## Cu4NiHf (space group F-43m)
r2SCAN results
stiffness coefficient c11: 264 GPa
stiffness coefficient c12: 126 GPa
stiffness coefficient c44: 63.9 GPa

## MoScB2 (space group Amm2)
r2SCAN results
modulus of rigidity: 169 GPa
tensile modulus: 398 GPa
lateral contraction ratio ν: 0.18
density ρ: 5.91 g/cc
incompressibility K: 201 GPa
Ranganathan–Ostoja-Starzewski anisotropy index: 0.33

## Li6NBr3 (space group Ibca)
r2SCAN results
number of electrons in occupied 2p states per N atom: 5.0
VBM-referenced center of mass of the occupied N 2p partial DOS: -0.17 eV
number of electrons in occupied 4p states per Br atom: 5.7
VBM-referenced center of mass of the occupied Br 4p partial DOS: -3.51 eV

## Cr2XeF10 (space group P-1)
r2SCAN+U+rVV10 results
B/G: 1.87
longitudinal wave velocity: 3.25 km s⁻¹
transverse wave speed cT: 1.81 km s⁻¹
Debye sound velocity vD: 2.02 km s⁻¹
Debye temperature: 246 K
κph,min: 0.64 W/m-K

## PuCa2Na3O6 (space group C2/m)
r2SCAN+U results
Pu–O nearest-neighbor distance: 2.14 Å
Ca–O nearest-neighbor distance: 2.35 Å
Na–O nearest-neighbor distance: 2.44 Å

## BiSc3N2 (space group P63/mmc)
r2SCAN results
number of electrons in occupied 2p states per N atom: 4.2
nitrogen 2p band centre (filled states only, Fermi level at zero): -4.37 eV

## Fe2Rb2Cl7 (space group C2/m)
r2SCAN+U+rVV10 results
electron effective mass m*: 25.00 mₑ

## SnCu3Se3S (space group Cm), 119Sn Mössbauer spectrum
r2SCAN results
Sn Mössbauer isomer shift with respect to CaSnO3 or SnO2: 1.88 mm/s
quadrupolar splitting for Sn: -0.10 mm/s
EFG Vzz (Sn): 1.17 ×10²¹ V/m²
electric field gradient asymmetry η at the tin nucleus: 0.17

## Mg2AgGa9 (space group P4/mmm)
r2SCAN results
EFG Vzz (Mg): 0.01 ×10²¹ V/m²
EFG Vzz (Ag): 0.34 ×10²¹ V/m²
electric field gradient asymmetry η at the silver nucleus: 0.00

## GaPt2Ba (space group P63/mmc)
r2SCAN results
cell volume per atom: 23.8 Å3/atom

## Nb6Ta2Ti (space group C2/m)
r2SCAN results
average Bader volume of Ti: 11.8 Å3
average Bader volume of Ta: 20.1 Å3
average Bader volume of Nb: 18.2 Å3

## ordered Na0.625Li0.375Cl (space group R-3m)
r2SCAN results
average Bader volume of Na: 8.8 Å3
average Bader volume of Li: 3.9 Å3
average Bader volume of Cl: 33.2 Å3

## Mn3CrN (space group Pmn21)
r2SCAN results
stiffness coefficient c11: 205 GPa
stiffness coefficient c12: 32.1 GPa
stiffness coefficient c13: 21.2 GPa
stiffness coefficient c22: 191 GPa
stiffness coefficient c23: 54.9 GPa
stiffness coefficient c33: 203 GPa

## CaRaGe (space group P4/nmm)
r2SCAN+SOC results
SOC-induced valence-band spin splitting: 0.00 meV
valence-band linear Rashba/Dresselhaus spin-splitting coefficient: 0.00 eV Å
conduction-band spin splitting Δc: 0.00 meV
k-linear conduction-band spin-splitting coefficient: 0.00 eV Å

## Ga2Cu2Ni2TiHf (space group P-4m2)
r2SCAN results
real dielectric function ε1(633 nm): 5.2
absorptive part ε2 of the complex permittivity for 633 nm light: 14

## BiPbNa (space group Cmc21)
r2SCAN+rVV10 results
D(EF) with spin-orbit interaction: 0.23 per eV per atom

## ordered Sr1.5Ca3.5Ga2 (space group C2/m)
r2SCAN results
magnetic moment per atom: 0.00 μ_B/atom

## Ca3SiN (space group Pm-3m)
r2SCAN results
EFG Vzz (Ca): -9.21 ×10²¹ V/m²
electric field gradient asymmetry η at the calcium nucleus: 0.00
magnitude of CQ(Ca): 9.09 MHz
max. NQR freq. (Ca): 1.95 MHz
EFG Vzz (Si): 0.00 ×10²¹ V/m²
EFG Vzz (N): 0.00 ×10²¹ V/m²

## La3Ni2PdSn3 (space group P-62m)
r2SCAN results
ε2 at 0.5 eV excluding the intraband (Drude) term: 20
ε2 at 0.75 eV excluding the intraband (Drude) term: 28
ε2 at 1 eV excluding the intraband (Drude) term: 32
ε2 at 1.25 eV excluding the intraband (Drude) term: 32
ε2 at 1.5 eV excluding the intraband (Drude) term: 32
ε2 at 2 eV excluding the intraband (Drude) term: 22

## AgPt2Sc4 (space group R-3m)
r2SCAN results
heat of formation: -0.88 eV atom⁻¹

## Sc5Pd4Si6 (space group Immm)
r2SCAN results
EFG Vzz (Pd): 5.68 ×10²¹ V/m²
electric field gradient asymmetry η at the palladium nucleus: 0.50
magnitude of CQ(Pd): 90.7 MHz
max. NQR freq. (Pd): 26.1 MHz

## Ga3Zn4AgLa2 (space group P-4m2)
r2SCAN results
ratio of absorption cross-section to particle volume for a small sphere suspended in water at wavelengths of 400 to 700 nm: 16 μm²/μm³
ratio of absorption cross-section to particle volume for a small sphere suspended in water at wavelengths of 700 to 1350 nm: 5.8 μm²/μm³

## AgCeGe (space group P63mc)
r2SCAN results
conduction-band density-of-states effective mass: 0.87 mₑ
effective conduction band density of states (300 K): 2e+19 cm⁻³
energy separation to the next conduction band of the same spin: 0.19 eV
effective hole mass: 0.85 mₑ
mdh*: 1.2 mₑ
effective density of states in the valence band at 300 K: 3.2e+19 cm⁻³

## HfInNiTe3 (space group P21/m)
r2SCAN+rVV10 results
heat of formation: -0.54 eV atom⁻¹